At the HISS level, a (1 0 0)-oriented surface of GaNi4Ta in C2/m (4.2 Å thick film) (remark: doubtful: it includes the strain energy of another functional's geometry) shows a surface energy σ of 2.0 J/m^2. According to r²SCAN, a (1 0 0)-oriented surface of Be2SrPAs in I4mm (7.4 Å thick film) (remark: doubtful: the cells may differ in a second way, such as a distortion that only some of them made, so their differences needn't come from the stated change) has a surface energy σ of 0.7 J/m^2. At the HISS level, a (0 0 1)-oriented surface of RbFr4Br5 in Immm (12.8 Å thick film) (remark: doubtful: it includes the strain energy of another functional's geometry) shows a surface energy σ of 0.2 J/m^2. At the r²SCAN level, the (001) surface of Fe2Ge in I4/mmm (11.6 Å film) shows a surface energy σ of 2.6 J/m^2. According to SevenNet-0 (machine-learned potential), a (1 0 0)-oriented surface of Ni4Cr in I4/m (8.3 Å thick film) has a surface energy σ of 2.5 J/m^2. According to rVV10, the (001) surface of RuRh4 in I4/m (7.5 Å film) (remark: doubtful: it includes the strain energy of another functional's geometry) has a surface energy σ of 2.9 J/m^2. According to PET-OMat-S (machine-learned potential), a (11-20)-oriented surface of MgCN2 in R-3m (4.9 Å thick film) has a surface energy σ of 0.7 J/m^2. According to r²SCAN, a (10-11)-oriented surface of Ag3Sc2Mg2 in R-3m (8.1 Å thick film) has a surface energy σ of 1.1 J/m^2. According to rigid-ion Morse (force field), the (10-11) surface of NiSnO3 in R-3 (8.6 Å film) has a surface energy σ of 1.9 J/m^2. According to optB88-vdW, a (1 1 0)-oriented surface of Al5Rh4Ta in P4/mmm (6.2 Å thick film) (remark: doubtful: it includes the strain energy of another functional's geometry) has a surface energy σ of 2.0 J/m^2. According to MACE-MPA-0 (machine-learned potential), a (1 0 0)-oriented surface of AgHoTe2 in P-421m (3.5 Å thick film) has a surface energy σ of 0.5 J/m^2. At the PET-OMat-S (machine-learned potential) level, a (1 0 0)-oriented surface of NbTa3P4 in Imm2 (4.9 Å thick film) shows a surface energy σ of 2.1 J/m^2.